First-principles data

crystal & system & method & remark & ¹⁷O NMR quadrupolar coupling parameter C_Q [MHz] & electric-field-gradient (EFG) asymmetry η \\
\hline
amorphous In-Ga oxide (In:Ga = 1:2) & O atom (bonded to 1 In and 2 Ga; 3.76 Å from the defect) at an O vacancy holding two H (charge +2; as one H on metal and a hydroxyl; the missing O was bonded to 2 In and 1 Ga; nearest metals Ga at 1.9 Å, In at 2.7 Å, Ga at 3.0 Å, Ga at 3.2 Å and In at 3.4 Å) & r2SCAN & such values missed their lab check; a learned potential made the glass & 5.73 & 0.29 \\